First-principles data

Task: estimate the r2SCAN ΔSCF result for Mg on the Zr site next to C on the O site in monoclinic ZrO₂ (charge +2, on the O site with 3 Zr at 2.05 to 2.16 Å, atom: C with 2 O at 1.31 to 1.34 Å, 1 Mg at 2.35 Å and 2 Zr at 2.43 to 2.65 Å, part of the defect) (remark: such values missed their lab check; less sure, as charge may have moved towards the hole).
Answer: C 1s core-level binding energy shift relative to interstitial C in charge state +4 -3.64 eV and final-state component of the C 1s CLS (vs. C_i with q = +4) -0.43 eV